{"compound": "CaBi2ZrO6", "space_group": "P-6m2", "method": "r2SCAN meta-GGA", "energy of formation [eV per atom]": -2.19}
{"compound": "NbRu5Ge4", "space_group": "P4/mmm", "method": "optB88-vdW", "remark": "doubtful: it includes the strain energy of another functional's geometry", "energy of formation [eV per atom]": -0.06}
{"compound": "NaAg3HfO4", "space_group": "P-43m", "method": "MACE-MPA-0 (machine-learned potential)", "energy of formation [eV per atom]": -1.21}
{"compound": "NiCu", "space_group": "C2", "method": "WC", "energy of formation [eV per atom]": 0.04}
{"compound": "Cu4STe3", "space_group": "P4mm", "method": "r2SCAN+rVV10", "energy of formation [eV per atom]": -0.12}
{"compound": "Sb2AgTe4", "space_group": "P3m1", "method": "HSE06 hybrid DFT", "remark": "doubtful: it includes the strain energy of another functional's geometry", "energy of formation [eV per atom]": 0.06}
{"compound": "Ti4MoRu3", "space_group": "P4/mmm", "method": "r2SCAN-L", "energy of formation [eV per atom]": -0.60}
{"compound": "PbSn2Se2Te", "space_group": "Cmc21", "method": "r2SCAN meta-GGA", "remark": "doubtful: it includes the strain energy of another functional's geometry", "energy of formation [eV per atom]": -0.41}
{"compound": "HfSe", "space_group": "Cmcm", "method": "r2SCAN meta-GGA", "energy of formation [eV per atom]": -1.21}
{"compound": "AuSnSb", "space_group": "P-43m", "method": "HSE06 hybrid DFT", "remark": "doubtful: it includes the strain energy of another functional's geometry", "energy of formation [eV per atom]": 0.02}
{"compound": "Y6Sc2O", "space_group": "Fm-3m", "method": "r2SCAN meta-GGA", "energy of formation [eV per atom]": -0.65}
{"compound": "PbHgSi2P4", "space_group": "I-4", "method": "r2SCAN meta-GGA", "remark": "doubtful: it includes the strain energy of another functional's geometry", "energy of formation [eV per atom]": 0.00}
{"compound": "Co2P", "space_group": "Fm-3m", "method": "DFT (PBEsol)", "energy of formation [eV per atom]": -0.66, "experiment": "Co2P (Pnma): formation enthalpy = -196 kJ/mol (298 K)"}
{"compound": "NaCu2SbS4", "space_group": "I-42m", "method": "N12", "energy of formation [eV per atom]": -0.35}
{"compound": "Ag2HgSiSeTe3", "space_group": "P1", "method": "WC", "remark": "doubtful: it includes the strain energy of another functional's geometry", "energy of formation [eV per atom]": 0.03}
{"compound": "BeMg4Se3Te2", "space_group": "Imm2", "method": "SevenNet-l3i5 (machine-learned potential)", "energy of formation [eV per atom]": -0.96}